First-principles data

| compound | space group | case | method | remark | result |
|---|---|---|---|---|---|
| CaY₃Mn₄O₁₂ | Pm, no. 6 | at T = 600 K | r2SCAN+U | metallic, and in good metals electrons carry most of the heat; the lattice part leaves out scattering by electrons, so may be too high | lattice thermal conductivity (a) 2.9 W/(m K); lattice thermal conductivity (b) 3.1 W/(m K); lattice thermal conductivity (c) 2.7 W/(m K) |
| NaPt₂Se₃ | P6₃mc, no. 186 | - | DFT (r2SCAN) | signs depend on the cell's orientation | piezoelectric stress coefficient (e15) -0.06 C/m²; piezoelectric stress coefficient (e31) 0.02 C/m²; piezoelectric stress coefficient (e33) 0.03 C/m² |
| AgAlSeS | Cc | - | DFT (r2SCAN) | - | nearest neighbours (Al–S) 2.26 Å; nearest neighbours (Al–Se) 2.39 Å; nearest neighbours (Ag–S) 2.55 Å |
| Ba₂SrBi₂ | Cmc2₁, no. 36 | - | r2SCAN+rVV10 | - | mean phonon frequency (Ba) 68 cm-1; mean phonon frequency (Sr) 111 cm-1; mean phonon frequency (Bi) 62 cm-1 |